Computed values

In3GaSe3S in Cm, at 2 GPa by HSE06+D3(BJ) => calculated smallest valence-to-conduction band gap at the same k-point 1.398 eV
YGaSe<sub>3</sub> in R3m, at the lattice parameters of YInSe<sub>3</sub> by SCAN0 => calculated smallest valence-to-conduction band gap at the same k-point 1.655 eV